Calculated properties

Calculations on monoclinic CoZr4(AsO4)6 (space group #7) with r2SCAN+U yield a calculated band gap of 3.9 eV.